Calculated properties

F6 Pt1 Zn1 (No. 148), +1% [11-20] uniaxial strain, lateral dimensions fixed by WC (remark: doubtful) => reciprocal of the direction-averaged inverse hole effective mass 3.256 m_e
ordered Sc0.8In0.2N (No. 12) by GGA-PBE => lattice constant a 10.66 Å, unit-cell edge length b 3.230 Å, c-axis length 7.884 Å, crystal density 5.115 g cm⁻³, mean nearest-neighbour (NN) spacing 2.233 Å, lattice angle β of the conventional cell 119.3 °
CSi7 (Pmm2), at 2 GPa by r2SCAN meta-GGA => cell volume per atom 17.0 Å3/atom
HfTiO4 (P21/m), +2.4% biaxial strain in the (010) plane by GGA-PBE => E_strained − E_unstrained 9.341 meV per atom, average in-plane stress (σxx + σyy)/2 (tensile > 0) 5.338 GPa
LiAgTa2O6 (R3) by MACE-MPA-0 (machine-learned potential) (remark: without LO-TO splitting) => highest optical phonon frequency at Γ 889 cm-1
MnZn3 (R-3m) by GGA-PBE (remark: not the ground state) => net spin moment 0.71 μ_B/atom
Al4PAs3 (Pmm2), +3% biaxial strain in the (001) plane by GGA-PBEsol => lattice constant a 4.099 Å, unit-cell edge length b 8.199 Å, c-axis length 5.445 Å, crystal density 3.300 g cm⁻³, mean nearest-neighbour (NN) spacing 2.440 Å, shortest As–X distance (X in the first shell) 2.474 Å
Bi1 In4 Sb3 (No. 115) by GGA-PBE (remark: doubtful) => isotropic shear modulus μ (Hill approximation) 12.97 GPa, isotropic Young's modulus in the Voigt–Reuss–Hill (VRH) scheme 34.62 GPa, elastic modulus C11 57.73 GPa, elastic modulus C12 18.19 GPa, elastic modulus C13 28.80 GPa, elastic modulus C33 46.53 GPa